Hf6O2N [P-31m] was studied in r2SCAN, where its density equals 13.43 g/cm³, its energy above competing phases equals 46 meV/atom, its cohesive energy equals 7.11 eV/atom and its states at Fermi level equals 0.24 per eV per atom.